DFT results

crystal & space group & functional & result \\
\hline
ordered HgS$_{0.25}$Se$_{0.25}$Te$_{0.5}$ & R3m & Stillinger-Weber (force field) & volume 29.9 Å³/atom \\
gallium aluminum antimonide Ga$_4$AlSb$_5$ & I$\bar{4}$ & MACE-MPA-0 (machine-learned potential) & c$_{44}$ 35.65 GPa; ν$_H$ 0.282; Vickers hardness predicted by an empirical model 3.862 GPa; speed of sound (longitudinal, polycrystalline) 4.066 km/s; v$_t$ (polycrystal) 2.241 km/s; Θ$_D$ (elastic) 239.8 K \\